First-principles data

With r2SCAN meta-GGA, we obtain for MgB<sub>2</sub>C<sub>2</sub> in Pnnm, no. 58 a highest infrared-active longitudinal optical mode frequency of 1275 1/cm.

Calculations on NaGeTaO5 in C2/c with r2SCAN meta-GGA yield an average frequency weighted by the Na partial VDOS of 157 1/cm, an average frequency weighted by the Ge partial VDOS of 305 1/cm, an average frequency weighted by the Ta partial VDOS of 176 1/cm and an average frequency weighted by the O partial VDOS of 461 1/cm.